Calculated properties

Compound	System	Method	Remark	Result
N-for-O substitution in amorphous In-Zn oxide with 1 In to every 1 Zn	O site, d(Zn–O) = 1.86, 1.88 Å and d(In–O) = 2.07 Å in the defect-free cell	r2SCAN	a learned potential made the glass; not checked against measurements, and a related check on crystals missed; a single hole may be bound too weakly; one site in one model	correlation energy U including structural relaxation 0.92 eV
gas-phase reaction TiCp2Me2 → TiCp2Me + Me	-	a collision-limit estimate on PBE0-D3(BJ)	not checked against measurements	log10 of an upper bound on the high-pressure rate constant in s⁻¹ at 200 °C 1.1; log10 of an upper bound on the high-pressure rate constant in s⁻¹ at 300 °C 4.2; log10 of an upper bound on the high-pressure rate constant in s⁻¹ at 400 °C 6.4
[HfCl(OH)(H2O)6]²⁺ complex in water	dodecahedral ligand environment, total spin 0	B3LYP-D4/C-PCM with 12 explicit outer waters	-	average first-shell Hf–Cl distance 2.566 Å; mean Hf–OH bond distance 2.058 Å; average Hf–O distance to the coordinated water molecules 2.282 Å; number of H-bonds donated to outer-shell waters 12; number of hydrogen bonds donated to the solute by outer-shell water molecules 3
Si(100)-p(2×2) + 3.4 HF/nm², adsorbed on the bare buckled-dimer surface	removal of one surface atom as SiF4(g), 1.18 nm² surface cell	rev-vdW-DF2//r²SCAN+rVV10	not checked against measurements; an upper bound	minimum removal energy over the sites sampled, any ligands coming from the surface 4.79 eV